Formula & System & Method & Remark & Result \\
\hline
O-vacancy defect near the interface between SiO$_2$ and Si(110) & 0.7 Å into the amorphous SiO2 from interface 1, total charge 0, reaction: Si-Si + H2 → Si-H + H-Si & r2SCAN meta-GGA & one path at one site in one model; may include a change elsewhere in the stack; not checked against measurements & activation barrier in the forward direction 1.52 eV; reverse barrier 2.36 eV; E$_{FS}$ − E$_{IS}$ -0.84 eV \\
a Ge dangling bond (backed by two Si and one Ge) near the interface of SiO2 on relaxed Si0.5Ge0.5(001) & 0.5 Å into the Si0.5Ge0.5 from interface 2, total charge 0, reaction: Ge• + HCl → Ge-Cl + H & RPBE & one path at one site in one model; a route with other bond changes is lower; the released atom ends up bonded, not free; not checked against measurements & activation barrier in the forward direction 0.36 eV; reverse barrier 1.09 eV \\
a Si dangling bond (backed by three Si) near the interface of HfO2 on Si(001) & 0.7 Å into the Si from interface 2, the lower (001) face of Si against HfO2, total charge 0, reaction: Si-H + HF → Si-F + H2 & HSE06 hybrid DFT & one path at one site in one model; not checked against measurements & activation barrier in the forward direction 1.58 eV; reverse barrier 2.25 eV; E$_{FS}$ − E$_{IS}$ -0.68 eV \\
regular Al-O bond in the near-interface region of Al$_2$O$_3$ on the (001) surface of Si & 1.8 Å into the amorphous Al2O3 from interface 1, the upper (001) face of Si against Al2O3, total charge 0, reaction: Al-O + H2O → Al-OH + H-O & RPBE & one path at one site in one model; an end point may not be fully relaxed; more than one step, with one saddle converged; the path dips below its start; not checked against measurements & activation barrier in the forward direction 0.46 eV \\